First-principles data

α-cristobalite SiO<sub>2</sub>(101) with a single-silanol density of 4.9 nm⁻², band of the O-H stretch of weakly hydrogen-bonded OH bonded to Si (the lower in wavenumber of 2 such; 3 modes per cell) at the reacting site before the step O-SiMe3* + BCl3 → O-BCl2* + SiMe3Cl (earlier: SiMe3(NMe2) binds at O-H and loses NMe2 as HNMe2), slab model with a cell area of 1.6 nm²; DFT (PBEsol) (remark: not checked against measurements); out-of-plane IR intensity per cell: 39 km/mol